Crystal & Symmetry & Case & Method & Remark & Result \\
\hline
the reaction Co(CO)4* → Co(CO)3* + CO* on Al/Co-terminated CoAl(110) precovered with 14.3 Al per nm² & - & 0.91 nm² cell & r2SCAN+rVV10//rev-vdW-DF2 & the same calculation in rev-vdW-DF2 missed its lab check on clean surfaces' barriers; the surface itself rearranges; no saddle was found on the path; the slab's lower magnetic state isn't used & energy of the highest point on the proposed path relative to the adsorbed reactant 0.54 eV; apparent barrier along the proposed path, referenced to the gas-phase reactant -1.91 eV \\
bimolecular surface step between Rh(acac)* and O* on Rh(100) that yields Rh(CH$_3$C(O)CHC(CH$_2$)O)* + OH* & - & acac: acetylacetonate & harmonic transition-state theory on RPBE//rev-vdW-DF2 & - & lg(k$_f$/s⁻¹) at 200 °C, site-normalised, unit coverages 2.5; lg(k$_f$/s⁻¹) at 300 °C, site-normalised, unit coverages 4.3; lg(k$_f$/s⁻¹) at 400 °C, site-normalised, unit coverages 5.6; log10 k$_b$ (s⁻¹ per site, unit coverages) at 300 °C 1.3 \\
HZO (HfZrO$_4$) & Pc, No. 7 & substitutional Rh impurity at the Hf site, polar orthorhombic phase, Hf and Zr in alternate (001) planes, charge +1, spin 1, about C1 symmetry, nucleus: O with 1 Rh at 1.80 Å, 1 Hf at 2.48 Å and 1 Zr at 2.51 Å, 1.8 Å from the atom with the most spin & PBEsol on HSE06 geometries & - & ¹⁷O A$_{iso}$ -10.9 MHz; A$_{dip}$(¹⁷O) (A∥ = A$_{iso}$ + 2A_dip) 21.3 MHz; electric quadrupole interaction constant eQV_zz/h of O-17 1.88 MHz; spin density integrated over the atom's Voronoi cell 0.555 electrons \\
CHNCH* dissociation to CHNC* + H* at the (111) surface of platinum & - & - & r2SCAN+rVV10//rev-vdW-DF2 & not checked against measurements & reaction energy relative to isolated adsorbed species, without coadsorbate interactions 0.09 eV \\
transition state in the aqueous cleavage of the Hf-N bond of HfF3-NH2 (a cluster model of the oxidised surface of a nitride of Hf) by acid hydrolysis with H3O⁺ & - & 3 further explicit waters, etchant at 1 mol/L, hydrolysis; at this point: Hf-N breaks and H transfer & B3LYP-D4/C-PCM & - & internuclear distance of the scissile Hf–N bond to the leaving group 2.974 Å; imaginary-mode frequency ν$_i$ (magnitude) 191 cm-1 \\
polar orthorhombic (Pca21) Hf0.5Zr0.5O2 with La on 3.12% of the cation sites and H on 1.56% of the anion sites & - & stress-free, one quasi-random Zr16Hf15LaO63H cell, uniform polarization reversal with the polar and spacer layers swapping roles & r2SCAN & the same calculation in r2SCAN+rVV10 missed its lab check; another path to the same state is lower; real films switch at far lower fields & intrinsic coercive field for forward switching, from the steepest slope of the energy path 12.6 MV/cm; intrinsic coercive field for backward switching, from the steepest slope of the energy path 10.9 MV/cm \\
aluminum nitride (AlN) & - & substitutional Mo impurity at the Al site, charge -1, spin 2, about C1 symmetry, nucleus: N with 3 Al at 1.82 to 1.84 Å and 1 Mo at 2.18 Å, 2.18 Å from the atom with the most spin & r2SCAN on HSE06 geometries & in a test radical the isotropic part was over 25% off the all-electron value & a$_{iso}$(¹⁴N) 3.19 MHz; axial part b of the ¹⁴N hyperfine interaction (A∥ = a$_{iso}$ + 2b) -0.41 MHz \\
reaction CoCp2(g) + 2 SiH2I2(g) → CoSi2(s) + 2/3 CpH(g) + 10/3 C2H2(g) + 5/3 H2(g) + 2 I2(g) & - & - & r2SCAN+rVV10//rev-vdW-DF2 & this method missed its lab check, putting depositions too far uphill & ΔE$_{el}$ for the reaction 8.45 eV; free energy change of the reaction at 200 °C, 1 bar of each gas 5.07 eV; free energy change of the reaction at 300 °C, 1 bar of each gas 4.44 eV; free energy change of the reaction at 400 °C, 1 bar of each gas 3.80 eV \\
wurtzite GaN with Be on 8.33% of the cation sites and Si on 8.33% of the cation sites & - & stress-free, one quasi-random Ga40Be4Si4N48 cell, uniform polarization reversal through the layered hexagonal structure & r2SCAN & the same calculation in r2SCAN+rVV10 missed its lab check; real films switch at far lower fields & intrinsic coercive field for forward switching, from the steepest slope of the energy path 37.5 MV/cm; intrinsic coercive field for backward switching, from the steepest slope of the energy path 37.2 MV/cm \\
atomic N adsorbed on Ir(111) precovered with 7.8 Cl per nm² & - & 1.03 nm² cell & rev-vdW-DF2 & the layer rearranges into a higher form than its reference, and a lower one may exist; the search may have missed a lower arrangement of the layer & shortest N–Ir bond length between adsorbate and surface 1.96 Å \\
single Cr adatom at a close-packed step of Au(100) & - & - & r2SCAN+rVV10 & - & closest Au contact distance at the base of the step 2.68 Å; QTAIM charge at the foot of the step 0.86 e; absolute Hirshfeld spin moment at the foot of the step 4.29 Bohr magnetons \\
amorphous multicomponent oxide with In, Ga and Zn cations in a mole ratio of 2:3:1 & - & In atom (bonded to 6 O; 3.87 Å from the defect) (the lower in coupling of 2 such) at an O vacancy with one H 5.5 Å away (charge +1; as H on metal; the missing O was bonded to 1 In and 2 Ga; the metals nearest to the vacant site are Ga at 1.8 Å, Ga at 2.1 Å, In at 2.3 Å, Ga at 2.8 Å and Ga at 3.3 Å) & HSE06 on r2SCAN geometries & such values missed their lab check, which had only other elements; a learned potential made the glass & indium-115 quadrupolar coupling C_Q -402 MHz \\
InAlP2 & P-4m2 & Au on In's site & DD-RSH-CAM & - & nearest-neighbour distance d$_{NN}$ of Au (neighbour: P), charge +1 2.44 Å; distance of the Au atom from the lattice site, charge +1 0.03 Å; nearest-neighbour distance d$_{NN}$ of Au (neighbour: P), charge 0 2.47 Å; distance of the Au atom from the lattice site, charge 0 0.01 Å; nearest-neighbour distance d$_{NN}$ of Au (neighbour: P), charge -1 2.45 Å; distance of the Au atom from the lattice site, charge -1 0.03 Å \\
bare 4H-SiC(11-20) surface & - & etch step SF4(g) → F (on 1 Si) + SF3 (on 1 C) (SF4 breaking its S-F bond), 1.07 nm^2 surface supercell & RPBE//r2SCAN+rVV10 & not checked against measurements & reaction energy relative to the separated reactants -1.82 eV \\
amorphous In-Ga-Zn oxide (In:Ga:Zn = 3:1:1) & - & Ga atom (bonded to 6 O; to 5 O without the defect; 2.45 Å from the defect) at an O vacancy holding two H (charge +2; as one H on metal and a hydroxyl; the missing O was bonded to 2 In and 1 Ga; nearest metals Ga at 1.7 Å, In at 2.3 Å, In at 2.9 Å, In at 3.3 Å and Zn at 3.4 Å) & r2SCAN & not checked against measurements; a learned potential made the glass; includes a lasting rearrangement of the glass; without the cell's charged background, about 0.2 eV higher per unit of positive charge; with the core hole its sign may differ & Ga 1s binding energy shift without final-state effects, relative to the Ga average in the defect-free film 0.30 eV; Ga 1s binding energy shift in the initial-state approximation, relative to the same atom without the defect 0.28 eV \\
VSi2 & P6222 & Br trapped at a vacancy of Si, Br next to 5 V and 9 Si & r2SCAN & rough, from a coarse k-mesh & relaxation volume 6.5 Å^3 \\
monoclinic hafnia & - & vacancy–S defect pair (V$_\text{O}$–S$_\text{O}$), charge +1, spin 1/2, on the O site with 3 Hf at a mean 2.08 Å and the O site with 3 Hf at a mean 2.08 Å, about C1 symmetry, nucleus: S with 4 Hf at 2.37 to 2.94 Å, part of the defect, 3.82 Å from the atom with the most spin & r2SCAN on HSE06 geometries & - & e²Qq/h of ³³S 8.45 MHz; spin density integrated over the atom's Voronoi cell 0.079 electrons \\
Ga$_3$AlP$_4$ & P-43m, No. 215 & substitutional Li impurity at the Al site, ordered compound, μ$_i$ set to the pure elements & HSE06 & not converged with the cell's size; not checked against measurements & defect formation energy at the valence band maximum (q = -1) 3.47 eV \\
gallium nitride (GaN) & - & F–P defect pair (F$_\text{i}$–P$_\text{N}$), overall spin moment 0 μB when the defect charge is +3, 1 μB when it is +2, metastable arrangement when it is +3 & r2SCAN & it has rearranged away from the named sites; one charge is never the lowest (negative U); one charge would lose its carrier to a band; this method missed its lab check & E(2+/3+) - E$_{VBM}$ -0.31 eV; E$_{CBM}$ - E(2+/3+) 2.67 eV \\
AlBr on aluminum-terminated D0₂₃-structured ZrAl$_3$(110) & - & - & rev-vdW-DF2 & some starts fell apart, so it may be short-lived & ΔZPE of adsorption 0.04 eV; net QTAIM charge on the adsorbate -0.21 e; ΔΦ upon adsorption (1 adsorbate per 1.47 nm²) 0.31 eV; maximum harmonic vibrational wavenumber of the adsorbate 416 cm-1 \\
otherwise H-covered Si(110) & - & band of the Si-H stretch of SiH bonded to three Si (4 modes per cell) beside the reacting site before the step SnCl4(g) → SnCl3* + Cl* (at two bonded surface atoms (bare Si and bare Si)), 1.3 nm² cell & r2SCAN+rVV10 & - & intensity-weighted average harmonic wavenumber 2141 cm-1; anharmonic vibrational frequency in the Morse approximation 2060 cm-1; harmonic frequency with H replaced by D 1539 cm-1 \\
decomposition of HCHO* to HCO* + H* over Mo(110) in the presence of coadsorbed cyclopentadienyl (Cp) at 2.3 nm⁻² & - & cell cross-section 1.75 nm^2 & r2SCAN+rVV10//rev-vdW-DF2 & the same calculation in rev-vdW-DF2 missed its lab check on clean surfaces' barriers & transition-state energy relative to the adsorbed reactant 0.42 eV; reverse reaction barrier with respect to separately adsorbed products 0.91 eV \\
reaction CoO(EtCp)* → CoO* + (EtCp)* on Co(0001) & - & - & optB88-vdW//rev-vdW-DF2 & the same calculation in rev-vdW-DF2 missed its lab check; the saddle has no imaginary mode on a rigid slab; the barrier may be far too high, as the path may not begin at the reactant's lowest pose & transition-state energy relative to the adsorbed reactant 1.03 eV \\
beta-Si3N4 & P63/m & Hf on Si's site next to Mg on Si's site, charge -1, spin 1/2, about Cs symmetry, nucleus: Mg with 4 N at 1.90 to 2.01 Å, part of the defect, 2.01 Å from the atom with the most spin & HSE06 & - & spin density integrated over the atom's Voronoi cell -0.002 electrons; integrated s spin density inside the atomic PAW sphere -0.001 electrons; PAW-sphere p spin population of the atom -0.002 electrons \\